First-principles data

Q: What does r2SCAN with half a core hole give for an O atom (neighbours Ga at 1.85 Å (which has 4 O), Zn at 1.89 Å (3 O), Zn at 1.98 Å (4 O); 3.93 Å from the defect) at an O vacancy (charge +2; the missing O was bonded to 2 Ga and 1 Zn; nearest metals Zn at 1.8 Å, Ga at 2.2 Å, Ga at 2.3 Å, Zn at 2.9 Å and Zn at 3.4 Å) in glassy InGaZnO₄ (remark: such values missed their lab check; a learned potential made the glass)?
A: The ΔE_onset (O K-edge XAS, relative to the same atom without the defect) is 0.48 eV and the ΔE_centroid (O K-edge XAS, relative to the same atom without the defect) is 0.35 eV.